Simulation summary

compound  symmetry  case  method  remark  result
lead telluride  No. 194  -  PBEsol  -  highest zone-centre vibration of the computed cell 107.8 cm⁻¹
K₂YO₆I  No. 225  -  LDA  -  electron effective mass 0.50 electron masses
SrCaNBr  No. 166  -  PBEsol  doubtful  hole mass (harmonic mean over directions) 2.260 m_e
NbRhCu4  F-43m  -  r²SCAN  -  electron-phonon coupling constant λ 0.126; electrons' mean free path at 300 K 16.59 nm
ordered In₀.₆Al₀.₄As₀.₆P₀.₄  No. 160  -  r²SCAN  -  hole mass (harmonic mean over directions) 0.188 m_e
Li₅AgCu₄  No. 65  -2.25% uniaxial deformation along [100]  r²SCAN  -  lowest optical phonon at the zone centre (negative if imaginary) 53.91 cm⁻¹
Nb4C2SeSTe2  Cm  -  vdW-DF-cx  -  density of states within about 0.2 eV of the Fermi level 0.173 states/eV per atom
KTlCl₄  No. 88  -  TASK  -  calculated band gap 3.36 eV